First-principles data

## CaYMg [P4/nmm, No. 129]
DFT-r2SCAN results
Drude plasma frequency: 2.26 eV
rms electron group velocity at EF: 2.80 ×10⁵ m/s
resistivity–mean free path product (ρλ): 31.2 ×10⁻¹⁶ Ω m²
plasma frequency along the direction where it is lowest: 0.80 eV
ωp,max: 2.71 eV
best-axis ρλ: 21.9 ×10⁻¹⁶ Ω m²